compound; space group; system; theory; calculated electronic band gap [eV]; experiment
ordered Sn0.25Si0.75S2; C2, monoclinic; -; hybrid DFT (HSE06); 3.36; -
Al5NP2As2; R3m, rhombohedral; lattice fixed to that of Ga5NP2As2; DFT (PBEsol); 0.00; -
GaSc2BN4; P3m1, trigonal; -; GW (G₀W₀@PBE); 3.41; -
ZrSiC2; P63mc, hexagonal; -; DFT (PBEsol); 0.78; -
ordered Hf0.6Zr0.4S2; P-3m1, trigonal; under +4.5% shear between [1-100] and [11-20]; HSE06@PBE; 1.57; -
ZrSnS2Se2; P3m1, trigonal; -2% [1-100] uniaxial strain; HSE06@PBE; 1.09; -
ordered Sn0.4Si0.6C; R3m, rhombohedral; -; optB88-vdW; 0.00; -
hexagonal La2O2S; P-3m1, trigonal; -1.2% [0001] uniaxial strain; HSE06@PBE; 4.46; -
PbCdO2; P4/mmm, tetragonal; -; PBE+SOC; 0.00; -
YInBN3; I4mm, tetragonal; -; DFT (PBE); 0.22; -
ordered HfS1.5Se0.5; -; isolated sheet, in-plane uniaxial ε = +3%, ⊥ shortest lattice translation, other dimensions kept constant; RPBE; 1.17; -
GaB3N2P2; P3m1, trigonal; -; HSE06@PBE; 1.08; -
ordered In0.5Ga0.5S0.5Se0.5; -; isolated sheet, uniaxial ε = +2% along the shortest lattice translation; optB86b-vdW; 1.21; -
HfNb2MoN4; P2/m, monoclinic; +1% (001) biaxial strain; DFT (PBEsol); 0.00; -
TiTa2NbC4; P2/m, monoclinic; +1.5% (001) biaxial strain; RPBE; 0.00; -
Hf2WTiO8; Pm; -2.4% biaxial strain in the (001) plane, other dimensions held; DFT (PBEsol); 0.00; -
KCl; Fm-3m, cubic; pressure: 3 GPa; HSE06@PBE; 6.99; KCl (NaCl type, Fm-3m) at ambient pressure: band gap 8.5 eV
GeSn2; I-4m2, tetragonal; -; DFT (PBE); 0.00; -
Cs2ZnBr4; Pnma, orthorhombic; +1.5% strain along [010], no Poisson relaxation; DFT (r2SCAN); 4.57; -
Zn3S2Te; I-4m2, tetragonal; ε_biax = -4.5% in the (001) plane, all other strains zero; DFT (r2SCAN); 1.75; -
ordered Sc0.25In0.25Al0.5N; P1, triclinic; P1 chemical order, 56% hetero-pairs; DFT (PBEsol); 2.18; -
zinc-blende GaSb; F-43m; -; hybrid DFT (HSE06); 0.25; band gap 0.7 eV (ZnS type, 298 K)
Ta3VO8; P2/m, monoclinic; -; DFT (LDA); 0.00; -
ordered WSe1.5Te0.5; Imm2, orthorhombic; -1% (010) biaxial strain; optB88-vdW; 0.82; -